1. a free-standing (-111) film of 6 cation layers cut from monoclinic (P21/c) Hf0.5Zr0.5O2, Hf and Zr in alternate planes, bare, doped with 2 Sm for Hf and 1 O vacancy per 44 Å² cell, dopants in the outermost cation layer: r2SCAN on r2SCAN+rVV10 geometries (remark: not checked against measurements) Sm dopant solution energy vs. bixbyite Sm$_{2}$O$_{3}$ taken in and monoclinic HfO$_{2}$ expelled -0.425 eV per Sm, change in E$_{vac}$(dopant side) − E$_{vac}$(far side) due to doping -1.25 eV